Simulation summary

Q: What does MACE-MPA-0 (machine-learned potential) give for AgCu (R-3m) (+1.5% uniaxial strain along [0001])?
A: The cell volume per atom is 15.4 A^3/atom.

Task: estimate the r2SCAN result for RuIrNi3Al5 (No. 99).
Answer: cell volume per atom 12.4 A^3/atom